H interstitial in amorphous In-Sn-O (In:Sn = 9:1), N = 153 atoms, sample 5; DD-PBE0 (remark: a learned potential made the glass; not checked against measurements); (+1/-1) CTL below the CBM (minimum-energy site for each charge, hydridic H only at -1) -1.27 eV; defect level +1/-1 below E_C (positive = below the CBM), with each charge state at its minimum-energy site -0.96 eV